Task: estimate the r2SCAN ΔSCF on r2SCAN+rVV10 geometries result for a surface In atom (bonded to 4 O; 4.3 Å below the adsorbate-free surface's top heavy atom) beside the adsorbed product of the step O-H* + O-AlMe(OiPr)* → (O)2Al(OiPr)* + CH4 (earlier: AlMe2(OiPr) monomer binds at O-H and loses Me as CH4) on amorphous InGaZnO4 with 6.9 OH per nm² (coverage 0.86 per nm²) (remark: its lab check passed, but had no case like this; one small patch, and a learned potential made the glass; the surface is metastable, as it has a lower form; its calibration, in a metal, may not carry over; the product may have lower forms).
Answer: E_B(In 3d5/2) (adsorbate-free surface E_vac = 0, calibrated to one experimental line) 448.86 eV

Q: What does PBEsol ΔSCF on r2SCAN+rVV10 geometries give for a surface In atom (bonded to 5 O; 1.5 Å below the adsorbate-free surface's top heavy atom) beside the adsorbed product of the step O-H* + MgCp2 → O-Mg(C5H5)* + CpH on hydroxylated bixbyite In2O3(111), with 3.4 bridging OH per nm² (coverage 0.56 per nm²) (remark: its lab check passed, but had no case like this; its calibration, in a metal, may not carry over; the product may have lower forms)?
A: The E_B(In 3d5/2) (adsorbate-free surface E_vac = 0, calibrated to one experimental line) is 448.66 eV.

Q: What does r2SCAN ΔSCF on r2SCAN+rVV10 geometries give for a surface In atom (bonded to 3 P, and to C of the adsorbate; level with the adsorbate-free surface's top heavy atom) beside the adsorbed product of the step ZnEt2 → ZnEt* + Et* on bare, unpassivated (110) InP (coverage 0.68 per nm²) (remark: its lab check passed, but had no case like this; its calibration, in a metal, may not carry over; the product may have lower forms)?
A: The E_B(In 3d5/2) (adsorbate-free surface E_vac = 0, calibrated to one experimental line) is 448.88 eV.